- Co5Ru11 (space group P4/mmm): r²SCAN shear modulus 70 GPa, Young's modulus 191 GPa